Computed values

| compound | symmetry | method | remark | ΔE<sub>f</sub> [eV atom⁻¹] |
|---|---|---|---|---|
| MnRhPtZn | F-43m | HSE06 | - | -0.70 |
| Zr<sub>5</sub>V | C2/m | MACE-MPA-0 (machine-learned potential) | - | 0.09 |
| Mg<sub>3</sub>ZrRh<sub>4</sub> | P4/mmm | PBEsol | - | -0.63 |
| TaNb2AsP2 | Imm2 | r2SCAN | - | -0.96 |
| CsAlS<sub>2</sub> | Ama2 | PET-OMAD-S (machine-learned potential) | - | -1.33 |
| Ti<sub>6</sub>InSn | P-6m2 | PBEsol | - | -0.27 |
| La<sub>3</sub>Zn | P4/mmm | PET-OMat-S (machine-learned potential) | - | -0.16 |
| Sc<sub>2</sub>TiN | Immm | rev-vdW-DF2 | - | -1.03 |
| Ga<sub>5</sub>N<sub>3</sub>As<sub>2</sub> | R3m | LDA | doubtful: it includes the strain energy of another functional's geometry | -0.28 |
| Ti<sub>2</sub>AgAl<sub>3</sub> | P3m1 | PET-OMAD-S (machine-learned potential) | - | -0.12 |
| Sn<sub>2</sub>Ge<sub>4</sub>Si<sub>3</sub>C<sub>3</sub> | Cm | r2SCAN | - | 0.59 |
| WRh2Al | I4/mmm | r2SCAN | - | -0.41 |